Calculated properties

We ran DFT (r2SCAN) on trigonal YSc₂S₃(101̄0) (P3̄m1, No. 164) (9.6-Å-thick slab) and found that its mean nearest-neighbour distance is 2.563 Å, its slab thickness between the outermost nuclei is 8.646 Å and its smallest interatomic separation is 2.457 Å.
When trigonal Ba₇Sr₄Ca(101̄0) (P3̄m1, No. 164) (5.8-Å-thick slab) is calculated with DFT (r2SCAN), the mean nearest-neighbour distance is 4.046 Å, the slab thickness between the outermost nuclei is 4.800 Å and the smallest interatomic separation is 3.937 Å.
We ran DFT (r2SCAN) on the (001) surface of SrAuSn2 (Cmcm) (9.3 Å film) and found that its mean nearest-neighbour distance is 2.910 Å, its slab thickness between the outermost nuclei is 7.538 Å and its smallest interatomic separation is 2.672 Å.
When monoclinic Nb₃WMo₆(010) (P2₁/m, No. 11) (8.9-Å-thick slab) is calculated with DFT (r2SCAN), the mean nearest-neighbour distance is 2.677 Å, the slab thickness between the outermost nuclei is 6.743 Å and the smallest interatomic separation is 2.621 Å.
We ran hybrid DFT (HSE06) on trigonal Sn₂NiF₆(101̄0) (P3̄, No. 147) (10.1-Å-thick slab) and found that its mean nearest-neighbour distance is 2.059 Å, its slab thickness between the outermost nuclei is 8.385 Å and its smallest interatomic separation is 1.923 Å.
We ran DFT (r2SCAN) on hexagonal La₂Ni₃Ge(112̄0) (P6̄m2, No. 187) (6.1-Å-thick slab) and found that its mean nearest-neighbour distance is 2.537 Å, its slab thickness between the outermost nuclei is 4.303 Å and its smallest interatomic separation is 2.242 Å.
When the (101) surface of Cr2Rh3 (I4/mmm) (7.8 Å film) is calculated with DFT (r2SCAN) (remark: doubtful: the cells may be in different spin or electronic states, so their differences needn't come from the stated change), the mean nearest-neighbour distance is 2.542 Å and the smallest interatomic separation is 2.482 Å.
When a (010) film of Mg2NiGa3 (about 8 Å thick (on the ordered crystal's own axes), with In for the outermost Mg) is calculated with DFT-PBEsol, the mean nearest-neighbour distance is 2.598 Å, the thickness d from the bottommost to the topmost atom is 7.785 Å and the minimum distance d_min from a substitution site to any atom in the rest of the slab is 3.044 Å.